Calculated properties

Calculations on GeSi₂O₆ (C2) with G₀W₀@r²SCAN (with r²SCAN's spin-orbit coupling added) yield a calculated min. direct gap (G0W0, incl. SOC) of 8.06 eV and a calculated energy difference between the lowest direct and fundamental quasiparticle gaps (G₀W₀ including spin–orbit coupling) of 0.11 eV.